When the Fe-Pd-Au compound FePd6Au (P4/mmm) is calculated with r²SCAN, the magnetization M is 0.7 μ_B/atom. When the Ba-Sr-Ni-Rh compound BaSrNiRh (R3m) is calculated with r2SCAN+rVV10, the magnetization M is 0.2 μ_B/atom.